Simulation summary

We ran PBEsol ΔSCF on r²SCAN+rVV10 geometries on a B atom (in B2H5; bonded to 3 H and B, and to 3 Co of the surface; one of 2 alike) of reacted B2H6 (split into B2H5 (on Co) and H (on Co)) on adsorbate-free Co (0001) facet (coverage 1.19 per nm²) (remark: its lab check passed, but had no case like this; other products may be lower) and found that its core-level B 1s binding energy (from the Fermi level, calibrated to one measured line) is 188.89 eV.